- Ba2ScBiSn2O9 (Cmmm, No. 65): DFT (LDA) orientationally averaged effective hole mass (harmonic average) 1.381 m0
- C8H14O4 (P1, No. 1), at a pressure of 0.5 GPa: r²SCAN+D3(BJ) (remark: doubtful) electron effective mass 5.64 m0